| Compound | Symmetry | Functional | Offset of the lowest direct gap above the band gap computed with DD-r²SCANH [eV] |
|---|---|---|---|
| NaIn3As2Se2 | P-4m2, no. 115 | DD-r2SCANH with spin-orbit coupling | 0.00 |
| LiScSiO4 | Pnma, no. 62 | DD-r2SCANH | 0.00 |
| AsO2 | Pnma, no. 62 | DD-r2SCANH with spin-orbit coupling | 0.23 |
| MgZn2S3 | Cc, no. 9 | DD-r2SCANH with spin-orbit coupling | 0.00 |
| AgMg2GaS4 | Pmn21, no. 31 | DD-r2SCANH with spin-orbit coupling | 0.00 |
| SrZrN2 | R-3m, no. 166 | DD-r2SCANH with spin-orbit coupling | 0.53 |
| Sr4TiN4 | P-1, no. 2 | DD-r2SCANH with spin-orbit coupling | 0.19 |
| MgCdZn2Te4 | I-4, no. 82 | DD-r2SCANH with spin-orbit coupling | 0.00 |
| ordered Sr0.75Ca0.25O | Pm-3m, no. 221 | DD-r2SCANH with spin-orbit coupling | 0.00 |
| SrTiSi2O7 | Cmcm | DD-r2SCANH with spin-orbit coupling | 0.08 |
| ordered Mg0.2Zn0.8Te | P3m1, no. 156 | DD-r2SCANH with spin-orbit coupling | 0.00 |
| langbeinite-type Rb2Ca2(SO4)3 | - | DD-r2SCANH with spin-orbit coupling | 0.00 |